{"formula": "SbAlP2", "sg": "R3m, #160", "xc": "MACE-MPA-0 (machine-learned potential)", "C11 [GPa]": 69.26, "C12 [GPa]": 37.49, "C13 [GPa]": 3.88, "C33 [GPa]": 31.55, "C44 [GPa]": -12.98}
{"formula": "RbMg2AsSe", "sg": "I-4m2", "xc": "DFT (PBE)", "C11 [GPa]": 46.73, "C12 [GPa]": 24.72, "C13 [GPa]": 13.46, "C33 [GPa]": 61.92, "C44 [GPa]": -2.06}
{"formula": "BaZrS3", "sg": "P63/mmc", "xc": "PET-OMat-S (machine-learned potential)", "C11 [GPa]": 74.13, "C12 [GPa]": 31.11, "C13 [GPa]": 13.32, "C33 [GPa]": 93.87, "C44 [GPa]": -9.65}
{"formula": "Al2NP", "sg": "P-6m2", "xc": "MACE-MPA-0+D3(BJ) (machine-learned potential)", "remark": "doubtful: the cell is unstable against strain in DFT", "C11 [GPa]": 203.2, "C12 [GPa]": 241.2, "C13 [GPa]": 15.66, "C33 [GPa]": 117.3, "C44 [GPa]": 21.40}
{"formula": "HfSiGe2", "sg": "P-4m2, #115", "xc": "PET-OMat-S (machine-learned potential)", "C11 [GPa]": 74.45, "C12 [GPa]": 34.39, "C13 [GPa]": 68.01, "C33 [GPa]": 119.2, "C44 [GPa]": -6.31}
{"formula": "δ-zirconium(II) hydride", "sg": "Fm-3m, #225", "xc": "DFT (PBEsol)", "remark": "doubtful: the cell is unstable against strain in DFT", "C11 [GPa]": 93.13, "C12 [GPa]": 167.9, "C44 [GPa]": -34.30}
{"formula": "TaMoCuAl5", "sg": "P4/mmm", "xc": "EAM (force field)", "C11 [GPa]": 113.2, "C12 [GPa]": 126.3, "C13 [GPa]": 83.35, "C33 [GPa]": 97.87, "C44 [GPa]": 40.26}
{"formula": "AgHgO", "sg": "P4/mmm, #123", "xc": "SevenNet-0 (machine-learned potential)", "C11 [GPa]": 58.62, "C12 [GPa]": 60.23, "C13 [GPa]": 52.52, "C33 [GPa]": 199.9, "C44 [GPa]": -7.92}
{"formula": "platinum monogermanide", "sg": "F-43m, #216", "xc": "PET-MAD-S 1.6 (machine-learned potential)", "C11 [GPa]": 125.5, "C12 [GPa]": 117.6, "C44 [GPa]": -1.33}
{"formula": "ordered AlAs0.2Sb0.8", "sg": "P4/mmm, #123", "xc": "PET-OMAD-S (machine-learned potential)", "C11 [GPa]": 72.44, "C12 [GPa]": 75.50, "C13 [GPa]": 52.55, "C33 [GPa]": 78.69, "C44 [GPa]": -7.06}
{"formula": "HfNbO4", "sg": "P-4m2, #115", "xc": "MACE-MPA-0 (machine-learned potential)", "C11 [GPa]": 354.8, "C12 [GPa]": 249.4, "C13 [GPa]": 90.14, "C33 [GPa]": 287.2, "C44 [GPa]": -53.12}
{"formula": "AgTaAs2", "sg": "R-3m", "xc": "PET-OMAD-S (machine-learned potential)", "C11 [GPa]": 96.65, "C12 [GPa]": 63.89, "C13 [GPa]": 90.74, "C33 [GPa]": 165.5, "C44 [GPa]": 2.13}
{"formula": "In", "sg": "Im-3m", "case": "started as bcc", "xc": "PET-MAD-S 1.6 (machine-learned potential)", "C11 [GPa]": 28.28, "C12 [GPa]": 37.74, "C44 [GPa]": 3.83}
{"formula": "Hg3GaN", "sg": "Pm-3m, #221", "xc": "SevenNet-0 (machine-learned potential)", "C11 [GPa]": 36.52, "C12 [GPa]": 94.71, "C44 [GPa]": -2.24}
{"formula": "InBiGe2P4", "sg": "I-4, #82", "xc": "PET-OMat-S (machine-learned potential)", "C11 [GPa]": 90.76, "C12 [GPa]": 61.10, "C13 [GPa]": 38.24, "C33 [GPa]": 25.10, "C44 [GPa]": 9.33}
{"formula": "Hf3Ge2", "sg": "P63/mmc, #194", "xc": "DFT (PBE)", "remark": "doubtful: the cell is unstable against strain in DFT", "C11 [GPa]": 100.1, "C12 [GPa]": 45.20, "C13 [GPa]": 67.17, "C33 [GPa]": 161.3, "C44 [GPa]": -115.2}